DFT results

r2SCAN meta-GGA predicts that tetragonal Zn11In (No. 141) has a spectral reflectance R(λ) at 450 nm of 83 %, a spectral reflectance R(λ) at 550 nm of 83 %, a spectral reflectance R(λ) at 633 nm of 83 % and a spectral reflectance R(λ) at 650 nm of 82 %.
r2SCAN meta-GGA predicts that orthorhombic Ba3In8Sn3 (No. 71) has a spectral reflectance R(λ) at 450 nm of 66 %, a spectral reflectance R(λ) at 550 nm of 64 %, a spectral reflectance R(λ) at 633 nm of 63 % and a spectral reflectance R(λ) at 650 nm of 63 %.
r2SCAN+rVV10 gives cubic InBi (indium bismuthide) (No. 225) a spectral reflectance R(λ) at 450 nm of 82 %, a spectral reflectance R(λ) at 550 nm of 84 %, a spectral reflectance R(λ) at 633 nm of 83 % and a spectral reflectance R(λ) at 650 nm of 83 %.
r2SCAN+rVV10 predicts that Y4Sb2PSe (P2/m) has a spectral reflectance R(λ) at 450 nm of 34 %, a spectral reflectance R(λ) at 550 nm of 33 %, a spectral reflectance R(λ) at 633 nm of 34 % and a spectral reflectance R(λ) at 650 nm of 34 %.
r2SCAN meta-GGA predicts that cubic Nb3Rh (No. 225) has a spectral reflectance R(λ) at 450 nm of 68 %, a spectral reflectance R(λ) at 550 nm of 73 %, a spectral reflectance R(λ) at 633 nm of 73 % and a spectral reflectance R(λ) at 650 nm of 73 %.
r2SCAN meta-GGA predicts that tetragonal VW2Mo5 (No. 139) has a spectral reflectance R(λ) at 450 nm of 56 %, a spectral reflectance R(λ) at 550 nm of 57 %, a spectral reflectance R(λ) at 633 nm of 60 % and a spectral reflectance R(λ) at 650 nm of 61 %.
r2SCAN meta-GGA gives hexagonal Dy12Re5C15 (No. 189) a spectral reflectance R(λ) at 450 nm of 42 %, a spectral reflectance R(λ) at 550 nm of 42 %, a spectral reflectance R(λ) at 633 nm of 42 % and a spectral reflectance R(λ) at 650 nm of 41 %.
r2SCAN meta-GGA predicts that hexagonal Sc3PtGa3Ge2 (No. 189) has a spectral reflectance R(λ) at 450 nm of 55 %, a spectral reflectance R(λ) at 550 nm of 53 %, a spectral reflectance R(λ) at 633 nm of 51 % and a spectral reflectance R(λ) at 650 nm of 50 %.
r2SCAN+rVV10 gives orthorhombic PrTe2Se (No. 63) a spectral reflectance R(λ) at 450 nm of 39 %, a spectral reflectance R(λ) at 550 nm of 52 %, a spectral reflectance R(λ) at 633 nm of 68 % and a spectral reflectance R(λ) at 650 nm of 68 %.
r2SCAN meta-GGA predicts that orthorhombic Mg2PtZn (No. 59) has a spectral reflectance R(λ) at 450 nm of 69 %, a spectral reflectance R(λ) at 550 nm of 79 %, a spectral reflectance R(λ) at 633 nm of 77 % and a spectral reflectance R(λ) at 650 nm of 77 %.
r2SCAN meta-GGA gives tetragonal Y4Ga2N (No. 139) a spectral reflectance R(λ) at 450 nm of 40 %, a spectral reflectance R(λ) at 550 nm of 44 %, a spectral reflectance R(λ) at 633 nm of 47 % and a spectral reflectance R(λ) at 650 nm of 50 %.
r2SCAN meta-GGA gives NiAuAs2 (P-3m1) a spectral reflectance R(λ) at 450 nm of 58 %, a spectral reflectance R(λ) at 550 nm of 61 %, a spectral reflectance R(λ) at 633 nm of 66 % and a spectral reflectance R(λ) at 650 nm of 67 %.
r2SCAN meta-GGA gives cubic Ta3Ga2C (No. 213) a spectral reflectance R(λ) at 450 nm of 49 %, a spectral reflectance R(λ) at 550 nm of 54 %, a spectral reflectance R(λ) at 633 nm of 59 % and a spectral reflectance R(λ) at 650 nm of 58 %.
r2SCAN meta-GGA gives RhIr (C2/m) a spectral reflectance R(λ) at 450 nm of 78 %, a spectral reflectance R(λ) at 550 nm of 79 %, a spectral reflectance R(λ) at 633 nm of 79 % and a spectral reflectance R(λ) at 650 nm of 79 %.
r2SCAN meta-GGA gives orthorhombic La2Ni2In (No. 65) a spectral reflectance R(λ) at 450 nm of 51 %, a spectral reflectance R(λ) at 550 nm of 58 %, a spectral reflectance R(λ) at 633 nm of 58 % and a spectral reflectance R(λ) at 650 nm of 58 %.
r2SCAN meta-GGA predicts that tetragonal Ba2Au3Ga4Ge (No. 115) has a spectral reflectance R(λ) at 450 nm of 54 %, a spectral reflectance R(λ) at 550 nm of 57 %, a spectral reflectance R(λ) at 633 nm of 61 % and a spectral reflectance R(λ) at 650 nm of 61 %.